Simulation summary

[PBEsol] AgHf2 [No. 139]: density of electronic states g(E) within roughly 0.4 eV on either side of the Fermi level = 0.490 states/eV per atom
[PBE+D3(BJ)] ordered Hf0.5Zr0.5STe [No. 6], neutral zirconium antisite on the hafnium site (site 2 of 2), 24 atoms/cell: mean outward displacement of first-shell atoms from the defect site = 0.033 Å, largest displacement of a host atom = 0.036 Å
[r²SCAN] tantalum nitride [No. 109]: C44 = 248.7 GPa, VRH Poisson's ratio = 0.199, longitudinal sound speed in the polycrystalline material = 6.920 km s⁻¹, transverse elastic wave velocity in the polycrystal = 4.243 km s⁻¹, elastic Debye temperature θ_D = 631.4 K
[PBE0@PBE] PtZrS2Se2 [No. 6], atomically thin sheet, 1L nanosheet: calculated E_gap = 1.84 eV
[RPBE] PdTeSe [No. 12] (remark: doubtful: it includes the strain energy of another functional's geometry): ΔE_f = -0.23 eV/atom
[r²SCAN] CuIrBeLi [No. 216], substitutional platinum impurity at the copper site, on 1 of 8 sublattice sites: density of electronic states g(E) within roughly 0.4 eV on either side of the Fermi level = 0.280 states/eV per atom
[TPSS] thortveitite-type indium germanate, (110)-oriented surface, 16.0 Å thick film (remark: doubtful: it includes the strain energy of another functional's geometry): surface energy = 0.85 J/m2
[MACE-MPA-0 (machine-learned potential)] FeCuIr4Se8 [F-43m], neutral Se vacancy (next to 1 Cu and 3 Ir), 28-atom cell, from the pure elements (remark: not the ground state): formation energy E_f = 2.60 eV
[PBE+D3(BJ)] PtSnS4 [No. 12], atomically thin sheet, number of layers: 3: calculated E_gap = 0.87 eV
[PBEsol] nickel trialuminide [No. 166], (11-20)-oriented surface, 4.2 Å thick film: mean nearest-neighbour (NN) spacing = 2.502 Å, z_max − z_min of the slab's atomic positions = 2.902 Å, closest atom–atom distance = 2.369 Å
[PBE] ordered Ge0.5Si0.5O2 [No. 113]: calculated direct band gap = 2.707 eV
[PBEsol] Mo3TaN4 [No. 187]: density of electronic states g(E) within roughly 0.4 eV on either side of the Fermi level = 0.331 states/eV per atom, G_Hill = 241.0 GPa, VRH-averaged elastic modulus E = 595.3 GPa, C11 = 643.2 GPa, C12 = 206.7 GPa, C13 = 222.4 GPa
[PBE] TaBaSbO6 [No. 149], (11-20)-oriented surface, 5.4 Å thick film (remark: doubtful: it includes the strain energy of another functional's geometry): surface energy = 0.74 J/m2
[SCAN] InSc3YN5 [No. 8], neutral vacant scandium site (site 3 of 3), 30 atoms/cell (remark: doubtful: the moment doesn't fit the electron count, so bands are partly filled on this k-mesh): net spin magnetic moment per cell = 2.276 Bohr magnetons, maximum atom-resolved spin moment = 0.333 Bohr magnetons
[HSE06@PBE] Mg3NF3 [No. 221], neutral vacant fluorine site, 28 atoms/cell: net spin magnetic moment per cell = 1 Bohr magnetons, maximum atom-resolved spin moment = 0.020 Bohr magnetons
[SevenNet-l3i5+D3(BJ) (machine-learned potential)] BiSbTe3 [R3m], sheet, 1 layer: ΔE_f = -0.11 eV/atom